TlMoCl6 [R3]; r²SCAN+U+rVV10; mean atomic volume: 26 Å3/atom
Fe2MnGa [I4/mmm]; r²SCAN; mean atomic volume: 13 Å3/atom
SiH3F [#14]; r²SCAN+D4; mean atomic volume: 12 Å3/atom
CoMnO(PO4) [C2/c]; r²SCAN; mean atomic volume: 11 Å3/atom
Cs2TlScF6 [P21/c]; r²SCAN; mean atomic volume: 21 Å3/atom
Ce2Os3Pt [#194], no spin; GGA-PBE; mean atomic volume: 19 Å3/atom
Tl2CdGeSe4 [#121]; HSEsol; mean atomic volume: 27 Å3/atom
Cs3Cu3Se4 [#71], no spin; r²SCAN; mean atomic volume: 31 Å3/atom